Computed values

RPBE run on B2 ruthenium aluminide, Ru vacancy defect (Vac_Ru) (remark: not checked against measurements) finished: relaxation volume ΔV_rel = -1.9 Å^3, dE_f/dε for biaxial strain in the (001) plane, tension positive = 24 meV/%, dE_f/dε (uniaxial stress ∥ [100], tensile ε > 0) = 8 meV/%
r2SCAN+rVV10 run on bare copper(111), reaction Co(CO)3(NO) → O* + C3CoNO3*, A = 0.88 nm² per cell finished: dTS(N–O) of the bond cleaved in the reaction = 1.80 Å, lower limit of the transition-state imaginary frequency = 423 cm⁻¹
scalar-relativistic LDA run on isolated N⁰–Sn⁰ atom pair, pair energy minus the sum of the isolated-atom energies, lowest state found (remark: not checked against measurements) finished: pair potential V(r) at r = 0.45 Å = 985.0 eV, pair potential V(r) at r = 0.5 Å = 728.7 eV, pair potential V(r) at r = 0.6 Å = 406.1 eV, pair potential V(r) at r = 0.7 Å = 236.1 eV, pair potential V(r) at r = 0.8 Å = 142.5 eV, pair potential V(r) at r = 0.9 Å = 88.46 eV
r2SCAN+rVV10 run on NH2 adsorbed on bare TiN(111), ending in Ti, coverage 1.08 per nm², intact (remark: the slab's magnetism is unchecked; the slab's magnetism is probably much exaggerated) finished: total Bader charge summed over the adsorbate atoms, net of nuclear charge = -0.75 e, adsorption-induced work function change = -0.37 eV, absolute value of the Hirshfeld magnetic moment on the adsorbate = 0.09 Bohr magnetons
DD-PBE0 on HSE06 geometries run on 4H-silicon carbide, B–B complex (B_C–B_C), 4H polytype, charge +1, spin 1/2, on the quasi-cubic site of C and the quasi-cubic site of C, about C1 symmetry, nucleus: Si with 3 C at 1.88 to 1.89 Å and 1 B at 1.97 Å, 1.97 Å from the atom with the most spin (remark: probably depends on the cell's size; the isotropic part lacks core polarization) finished: Si-29 contact hyperfine constant = 11.5 MHz, anisotropic HF interaction constant b for ²⁹Si (defined by A∥ = a + 2b) = -5.87 MHz
HSE06 (partly with r2SCAN force constants) + T-matrix and Boltzmann transport run on zinc-blende GeSi (F-43m), Be on Si's site, ordered model, charge -2, no free-carrier scattering, 1e20 defects/cm³ (remark: the same calculation in r2SCAN missed its lab check on dopants that give free carriers; the change in the bonds probably reaches beyond the atoms calculated; the real, disordered material conducts heat much less well) finished: average phonon-defect scattering rate at 0.5 THz due to force-constant changes only = 0.0034 ns⁻¹, average phonon-defect scattering rate at 1 THz due to force-constant changes only = 0.056 ns⁻¹, average phonon-defect scattering rate at 1.5 THz due to force-constant changes only = 0.32 ns⁻¹, average phonon-defect scattering rate at 2 THz due to force-constant changes only = 1.4 ns⁻¹, average phonon-defect scattering rate at 3 THz due to force-constant changes only = 18 ns⁻¹, average phonon-defect scattering rate at 4 THz due to force-constant changes only = 16 ns⁻¹
PBE0-D3(BJ)//ωB97X-D3(BJ) run on the gas-phase dissociative ionization e⁻ + TeCl(NHMe) → TeCl + NHMe⁺ (rearranged) + 2 e⁻ (remark: not checked against measurements) finished: thermodynamic threshold (T = 0 K) = 8.22 eV
HSE06 run on rhombohedral perovskite lanthanum aluminate, Cl diffusing interstitially, path: the lowest for long-range travel, charge +1 (remark: rough, as the host's stress is far from linear; a rival form or path lies close; depends on the cell's size; not checked against measurements) finished: lowest principal component of the activation elastic dipole tensor, transition state minus the orientation average of the ground state (positive if the crystal expands) = -11.8 eV, intermediate principal component of the activation elastic dipole, saddle point minus orientation-averaged ground state (positive if it expands the crystal) = -7.0 eV, max. principal value of the migration dipole tensor, transition state minus orientational average of the ground state (> 0 for expansion) = 18.0 eV
r2SCAN run on wz-AlN:Ca,Ti with 8.33% Ca and 8.33% Ti as percentages of all cation sites, (0001) thin film under -3% biaxial strain, one quasirandom Al40Ca4Ti4N48 supercell (remark: the same calculation in r2SCAN+rVV10 missed its lab check) finished: electromechanical coupling coefficient k_t² = 2.7 %
r2SCAN ΔSCF on HSE06 geometries run on SiO2 on Si(110), O atom (bonded to 2 Si at 1.66 to 1.68 Å with an angle of 120°; 1.5 Å from the defect's centre; 0.3 Å into the Si from the interface) at a Si vacancy (charge 0; 1.0 Å into the Si from the interface) in a stack (remark: atoms' shifts narrowly missed their lab check; one small model of the interface; atoms move off their sites; includes this model's interface dipole) finished: EB − ⟨EB⟩ for O 1s (average taken inside the amorphous SiO2 without the defect) = -0.88 eV
ωB97X-D3(BJ) run on gaseous InMe⁻, doublet, anion of: methylindium (remark: more diffuse functions might bind the anion more) finished: internuclear separation R(In–C) = 2.281 Å
r2SCAN-D4//ωB97X-D3(BJ) run on process CH3CHF(g) + e⁻ → C2H3F(g) + H⁺(g) + 2e⁻, parent molecule: 1-fluoroethyl radical (remark: not checked against measurements) finished: thermodynamic threshold (T = 0 K) = 15.34 eV